Computed values

wurtzite AlN in P63mc, No. 186, N-N pair (N_i–N_i), charge -1, C1 symmetry, local vibrational mode: the highest of 3 found about its light atoms, mainly a stretch of N-N by r2SCAN (remark: the defect has a further local mode, which wasn't calculated) => ¹⁴N → ¹⁵N isotope shift of the harmonic frequency with both defect N atoms substituted -41.9 1/cm
cleavage of hydrogen from surface-bound Ni(CH2CHCH2), with Ni(CH2CHCH) and H both staying adsorbed, on Ni2Al3(10-11) terminated by aluminum by harmonic transition-state theory on r2SCAN+rVV10//rev-vdW-DF2 (remark: the same calculation in rev-vdW-DF2 missed its lab check on barriers) => log10 k_fwd (s⁻¹) at 200 °C 2.7, log10 k_fwd (s⁻¹) at 300 °C 4.4, log10 k_fwd (s⁻¹) at 400 °C 5.6, log₁₀(k_−1/s⁻¹), reverse step, per site with θ = 1 for each reacting adsorbate, T = 300 °C 4.8
bare monoclinic ZrO2(001), etch step *Zr + *OH + HBr(g) → *Zr-Br + H2O(g) (HBr turning OH into H2O; once the site has reacted with 1 HBr), 1.07 nm² cell by r2SCAN+rVV10 (remark: the path doesn't form the gaseous product; the surface is metastable, as it has a lower form) => ZPE correction to E_a (adsorbed state → TS) -0.05 eV, zero-point correction to the barrier measured from the separated reactants -0.01 eV
amorphous In-Ga-Zn oxide (In:Ga:Zn = 1:3:2), O atom (neighbours Ga at 1.82 Å (which has 4 O), Ga at 1.88 Å (4 O), In at 2.11 Å (5 O)), defect-free, quenched sample 6 by HSE06 ΔSCF on r2SCAN geometries (remark: not checked against measurements; a learned potential made the glass) => O 1s binding energy relative to the average for oxygen in the defect-free film 0.19 eV
the gas-phase dissociative ionization e⁻ + LaCl3(CO) → LaCl2(CO) + Cl⁺ + 2 e⁻ by r2SCAN-D4//ωB97X-D3(BJ) (remark: not checked against measurements) => reaction threshold energy from thermochemistry at 0 K 17.72 eV
indium gallium oxide (amorphous, 1 In per 1 Ga), Ga atom (bonded to 4 O; 3.12 Å from the defect) at interstitial H (charge -1; as a hydroxyl; nearest metals Ga at 2.6 Å, In at 2.6 Å, In at 2.6 Å, Ga at 3.1 Å and In at 3.2 Å) by HSE06 on r2SCAN geometries (remark: such values missed their lab check; a learned potential made the glass; it may ionize in a larger cell; metals trap two of the electrons, and in HSE06 such forms are almost never as stable as charge +1; includes a lasting rearrangement of the glass) => gallium-71 quadrupolar coupling C_Q 19.1 MHz
gas-phase dissociative electron attachment e⁻ + TePh2 → TePh + Ph⁻ by B2GP-PLYP-D3(BJ)//ωB97X-D3(BJ) (remark: not checked against measurements) => reaction threshold energy from thermochemistry at 0 K 1.72 eV
(101) face of α-cristobalite (SiO2) bearing 4.9 single silanols (≡Si–OH) per square nanometre, reaction O-H* + SiHMe(OEt)2 → O-SiHMe(OEt)* + EtOH (first ligand exchange), 1.63 nm² supercell by HSE06-D3(BJ)//r2SCAN+rVV10 with a ωB97M-V cluster correction (remark: not checked against measurements) => pre-reaction adsorption energy (negative = energetically favorable) -1.08 eV, ΔE from infinitely separated reactants to infinitely separated products -0.67 eV, energy change on going from infinitely separated reactants to surface-bound products, before any desorb -1.11 eV, desorption energy of the gaseous byproduct 0.45 eV
amorphous Ga-Zn oxide (Ga:Zn = 1:5), O atom (bonded to 4 Zn at 1.94 to 2.01 Å), defect-free, quenched sample 6 by HSE06 on r2SCAN geometries (remark: such values missed their lab check; a learned potential made the glass) => NQCC C_Q for ¹⁷O -1.98 MHz
quartz-type GeO2, S dopant on an O site, charge +1, spin 1/2, about C1 symmetry, nucleus: S with 2 Ge at 2.26 to 2.28 Å, part of the defect and with the most spin by HSE06 (remark: a lower, rearranged state exists; the isotropic part lacks core polarization) => smallest-magnitude principal component of A(³³S) -61.1 MHz, intermediate-magnitude principal value of the ³³S hyperfine tensor -63.1 MHz, largest-magnitude principal component of A(³³S) 186 MHz
zinc-blende InP in F-43m, No. 216, Au dopant on an In site, charge state -2 by r2SCAN + T-matrix (remark: not checked against measurements; the defect's scattering is probably a little low; a charged defect's resonance can depend on the cell's size) => lowest-lying phonon scattering resonance frequency, phase-shift derived, sharp or broad 1.2 THz
gaseous PCl2(OiPr), name: dichloro(isopropoxy)phosphine by G0W0@ωB97X-D3(BJ)//ωB97X-D3(BJ) (remark: not checked against measurements) => binding energy of occupied level 16, counted from the highest, with levels of like energy grouped 20.9 eV, binding energy of occupied level 17, counted from the highest, with levels of like energy grouped 23.0 eV, binding energy of occupied level 18, counted from the highest, with levels of like energy grouped 24.9 eV, binding energy of occupied level 19, counted from the highest, with levels of like energy grouped 25.4 eV, binding energy of occupied level 20, counted from the highest, with levels of like energy grouped 26.2 eV, binding energy of occupied level 21, counted from the highest, with levels of like energy grouped 32.6 eV